TiMoN (#119) by PET-OMAD-S (machine-learned potential) → elastic stiffness coefficient c44 90.44 GPa, Poisson's ratio (Voigt–Reuss–Hill average) 0.294, longitudinal wave velocity of the polycrystalline aggregate 6.952 km/s, speed of sound (shear waves, polycrystal) 3.757 km/s, elastic Debye temperature θ_D 550.4 K
spinel MgRh₂O₄ by HSE06@PBE → calculated VBM–CBM gap 2.99 eV